Formula  System  Method  Remark  ΔE_B(In 1s, initial state) with respect to the pristine-film In average [eV]  Initial-state In 1s core-level binding energy shift relative to the same atom in the defect-free structure [eV]
amorphous phase of InGaZnO4 (270 K/ps quench)  In atom (bonded to 4 O and 1 H; to 5 O without the defect; 2.32 Å from the defect) at an O vacancy holding one H (charge +1; as H on metal; the missing O was bonded to 2 In and 1 Ga; nearest metals Ga at 1.9 Å, In at 2.3 Å, In at 2.6 Å, Zn at 2.8 Å and In at 3.1 Å)  r2SCAN meta-GGA  not checked against measurements; a learned potential made the glass; without the cell's charged background, about 0.2 eV higher per unit of positive charge; with the core hole its sign may differ  0.61  0.46